Computed values

orthorhombic Hg2Cd4SeSTe4 (C222, #21) was studied in LDA, where its volume equals 30.7 Å^3/atom.
The (0 0 1) surface plane of cubic americium monophosphide (Fm-3m, #225) (film thickness 14.0 Å) was studied in PBEsol, where its degree of spin polarisation around EF equals 99.34 % and its maximum atom-resolved spin moment equals 5.837 μ_B.
Ga substituting for In (site 3 of 4) in ScIn4AlN6 (P3m1) (1 in 16) was studied in r²SCAN, where its unit cell dimension a equals 3.448 Å, its lattice parameter c equals 16.70 Å, its ⟨dNN⟩ (dopant site, 4-fold coordination) equals 1.977 Å and its atomic volume change ΔΩ/Ω0 equals -1.328 %.
The (0 0 1) surface plane of tetragonal Pt4Ru5 (I4/mmm, #139) (film thickness 5.7 Å) was studied in LDA (remark: doubtful: it includes the strain energy of another functional's geometry), where its surface formation energy equals 3.37 J m⁻².
TaMo2W6 (Imm2) was studied in r²SCAN, where its volume equals 16.1 Å^3/atom.
Within mTASK, a sheet of AsSeCl (P63mc) (2 layers) (remark: doubtful) is found to have an IP of 7.02 eV.
Within r²SCAN+D3(BJ), a neutral vacancy on the zinc sublattice in hexagonal AlZn3Sc2 (P63/mmc, #194) (calculated in a cell of 36 atoms) is found to have a DOS near EF (about ±0.4 eV) of 0.710 states/eV per atom.
Within r²SCAN+rVV10, lanthanum incorporated on the barium sublattice in rhombohedral Cr2Ba3S6 (R-3c, #167) (1 in every 12 substituted) (remark: not the ground state) is found to have a M_tot per cell of 25 μ_B and a maximum atom-resolved spin moment of 3.553 μ_B.
orthorhombic Y8C2Bi3Sb (Amm2, #38) was studied in r²SCAN, where its mean interatomic distance between bismuth and its 9 nearest neighbouring atoms equals 3.358 Å.
The (11-20) surface plane of trigonal Au2MgSrGe2 (P-3m1, #164) (film thickness 6.6 Å) was studied in r²SCAN, where its DOS near EF (about ±0.2 eV) equals 0.475 states/eV per atom.
Within PBEsol, the (110) surface of Ba2SrCa (P4mm) (13.5 Å film) is found to have a calculated bandgap of 0.00 eV.
tetragonal Al4Pd3PtLa2 (P-4m2, #115) was studied in r²SCAN, where its DOS near EF (about ±0.4 eV) equals 0.689 states/eV per atom.
Within LDA, tetragonal Rh2V5Ta (P-4m2, #115) is found to have a DOS near EF (about ±0.4 eV) of 1.011 states/eV per atom.
The (1 0 0) surface plane of monoclinic Ni7Pd3 (C2/m, #12) (film thickness 19.1 Å) was studied in r²SCAN, where its magnetic moment equals 0.68 μ_B/atom.
Sc4SnBi (Imma) was studied in GAM (remark: doubtful: it includes the strain energy of another functional's geometry), where its E_mix (ref. Sc2Sn and Sc2Bi, both P4/nmm) equals -12.55 meV/atom.
The (100) surface of SrFeRhAs2 (I-4m2) (7.9 Å film) was studied in LDA (remark: doubtful: it includes the strain energy of another functional's geometry), where its surface formation energy equals 1.40 J m⁻².
Within SCAN+rVV10, monoclinic In3Se4 (C2/m, #12) is found to have a DOS near EF (about ±0.2 eV) of 0.179 states/eV per atom.
tetragonal CuCo4 (I4/m, #87) was studied in MEAM (force field) (remark: without LO-TO splitting), where its highest phonon wavenumber at q = 0 (without LO–TO splitting) equals 257 cm^-1.
The (100) surface of LaPd5Ag2 (I4/mmm) (4.2 Å film) was studied in PBEsol, where its surface formation energy equals 1.40 J m⁻².
Within HSE06, monoclinic SnSi7GeC (Cm, #8) is found to have a volume of 19.2 Å^3/atom.
Within PBEsol, the (001) surface of Mn3CoSi (P213) (9.0 Å film) (remark: doubtful) is found to have a calculated bandgap of 0.00 eV.
Within r²SCAN, the (11-20) surface plane of rhombohedral Ni2MoSi3 (R3m, #160) (film thickness 7.5 Å) is found to have a DOS near EF (about ±0.2 eV) of 0.623 states/eV per atom.
Within HSE06, neutral interstitial oxygen in tetragonal ZnNi2V (P4/mmm, #123) (calculated in a cell of 32 atoms) is found to have a DOS near EF (about ±0.4 eV) of 0.487 states/eV per atom.
monoclinic Ru2Mo (C2/m, #12) was studied in r²SCAN, where its smallest interatomic separation equals 2.620 Å.
hexagonal Co2La (P6/mmm, #191) was studied in PBEsol, where its unit cell dimension a equals 3.879 Å and its lattice parameter c equals 4.181 Å.
Chlorine incorporated on the oxygen sublattice (site 2 of 8) in monoclinic Hf4CaSr3O12 (Pm, #6) (1 in every 24 substituted) was studied in HSE06, where its calculated largest energy gap near the Fermi level equals 5.774 eV and its calculated energy of the lowest unoccupied state relative to the highest occupied state equals 0.000 eV.
Within PET-MAD-S 1.6 (machine-learned potential), orthorhombic Pd2Nb10TiTa3 (Pmmm, #47) is found to have a transverse elastic wave velocity in the polycrystal of 2.104 km s⁻¹ and a Debye temperature ΘD from the average sound velocity of 271.3 K.
The (101) surface of NiAuSn4 (P4/mmm) (3.7 Å film) was studied in HSE06 (remark: doubtful), where its work function equals 4.28 eV.
Within r²SCAN, the (11-20) surface plane of rhombohedral ZrSrPI (R3m, #160) (film thickness 4.0 Å) is found to have an avg. NN distance rNN of 2.731 Å, a distance between the top and bottom atomic planes of the slab of 3.093 Å and a smallest interatomic separation of 2.528 Å.
Bismuth incorporated on the yttrium sublattice in orthorhombic TaYN2 (Pnma, #62) (1 in every 8 substituted) was studied in TASK, where its DOS near EF (about ±0.4 eV) equals 0.165 states/eV per atom.
Nitrogen incorporated on the oxygen sublattice (next to 2 La, 1 Lu and 1 Y) in trigonal LuY2La3O9 (P3m1, #156) (with 11.1% nitrogen) was studied in LDA, where its M_tot per cell equals 1 μ_B.
cubic ZrAg3NaS4 (P-43m, #215) was studied in HSE06, where its arithmetic mean of the Voigt and Reuss shear moduli equals 14.11 GPa, its Young's modulus (Voigt–Reuss–Hill average) equals 36.80 GPa, its elastic stiffness coefficient c11 equals 60.21 GPa, its elastic stiffness coefficient c12 equals 16.87 GPa, its elastic stiffness coefficient c44 equals 10.51 GPa and its polycrystalline longitudinal elastic wave velocity vl equals 3.522 km s⁻¹.